compound; symmetry; method; result
YInGeS4; No. 4; r²SCAN+rVV10; "electric field gradient Vzz at Y -4.08 ×10²¹ V/m²; EFG asymmetry parameter η at the Y site 0.87; electric field gradient Vzz at In -4.86 ×10²¹ V/m²; EFG asymmetry parameter η at the In site 0.68; absolute value of the nuclear quadrupole coupling constant of indium 90.7 MHz; max. NQR freq. (In) 14.5 MHz"
SrPd6Al12; R-3m; DFT-r2SCAN; "electric field gradient Vzz at Sr -1.19 ×10²¹ V/m²; EFG asymmetry parameter η at the Sr site 0.00; absolute value of the nuclear quadrupole coupling constant of strontium 8.75 MHz; max. NQR freq. (Sr) 1.46 MHz; electric field gradient Vzz at Pd -2.04 ×10²¹ V/m²; EFG asymmetry parameter η at the Pd site 0.85"
ordered Ba0.4Ca0.6AlSi; No. 187; DFT-r2SCAN; "electric field gradient Vzz at Ba -4.21 ×10²¹ V/m²; EFG asymmetry parameter η at the Ba site 0.00; absolute value of the nuclear quadrupole coupling constant of barium 24.0 MHz; max. NQR freq. (Ba) 12.0 MHz"
Ba2Pd12Bi7; No. 147; DFT-r2SCAN; "electric field gradient Vzz at Ba 2.00 ×10²¹ V/m²; EFG asymmetry parameter η at the Ba site 0.00; absolute value of the nuclear quadrupole coupling constant of barium 11.4 MHz; max. NQR freq. (Ba) 5.69 MHz"
TiNiPt3; No. 12; DFT-r2SCAN; "electric field gradient Vzz at Ti 1.28 ×10²¹ V/m²; EFG asymmetry parameter η at the Ti site 0.24; absolute value of the nuclear quadrupole coupling constant of titanium 7.63 MHz; max. NQR freq. (Ti) 1.63 MHz; electric field gradient Vzz at Ni 3.32 ×10²¹ V/m²; EFG asymmetry parameter η at the Ni site 0.58"
UOs4P12; Im-3; DFT-r2SCAN; "electric field gradient Vzz at P -6.53 ×10²¹ V/m²; EFG asymmetry parameter η at the P site 0.45"
C28H24N2O4S2; No. 2; r²SCAN+rVV10; "electric field gradient Vzz at N -9.60 ×10²¹ V/m²; EFG asymmetry parameter η at the N site 0.30; absolute value of the nuclear quadrupole coupling constant of nitrogen 4.74 MHz; max. NQR freq. (N) 3.91 MHz; electric field gradient Vzz at S 4.67 ×10²¹ V/m²; EFG asymmetry parameter η at the S site 0.20"
CaPtIn4; No. 63; DFT-r2SCAN; "electric field gradient Vzz at Ca 2.48 ×10²¹ V/m²; EFG asymmetry parameter η at the Ca site 0.17; absolute value of the nuclear quadrupole coupling constant of calcium 2.45 MHz; max. NQR freq. (Ca) 0.523 MHz"
Fe3Rh4Sn; No. 123; DFT-r2SCAN; "electric field gradient Vzz at Rh 2.31 ×10²¹ V/m²; EFG asymmetry parameter η at the Rh site 0.92; electric field gradient Vzz at Sn -2.48 ×10²¹ V/m²; EFG asymmetry parameter η at the Sn site 0.00"
PdCuZn2; No. 59; DFT-r2SCAN; "electric field gradient Vzz at Pd 0.91 ×10²¹ V/m²; EFG asymmetry parameter η at the Pd site 0.86; absolute value of the nuclear quadrupole coupling constant of palladium 14.5 MHz; max. NQR freq. (Pd) 3.92 MHz; electric field gradient Vzz at Cu -1.56 ×10²¹ V/m²; EFG asymmetry parameter η at the Cu site 0.87"
CaCo2C2; I4/mmm; DFT-r2SCAN; "electric field gradient Vzz at Ca -2.33 ×10²¹ V/m²; EFG asymmetry parameter η at the Ca site 0.00; absolute value of the nuclear quadrupole coupling constant of calcium 2.30 MHz; max. NQR freq. (Ca) 0.493 MHz; electric field gradient Vzz at Co -0.81 ×10²¹ V/m²; EFG asymmetry parameter η at the Co site 0.00"
BaAgGe2; No. 63; DFT-r2SCAN; "electric field gradient Vzz at Ge -4.01 ×10²¹ V/m²; EFG asymmetry parameter η at the Ge site 0.92; absolute value of the nuclear quadrupole coupling constant of germanium 19.0 MHz; max. NQR freq. (Ge) 2.94 MHz"